compound	symmetry	theory	elastic constant C33 [GPa]	elastic constant C44 [GPa]	elastic constant C66 [GPa]	lab value
NbIr	P4/mmm	r2SCAN0	539	133	43.6	-
β-lead difluoride	-	SCAN	117	24.2	24.2	C44 24.54 GPa (fluorite, single crystal)
KTaO3	Pm-3m	r2SCAN+rVV10	474	108	108	C44 107.1 GPa
mullite-type BiMn2O5	-	vdW-DF3-opt2	279	81.4	69.2	-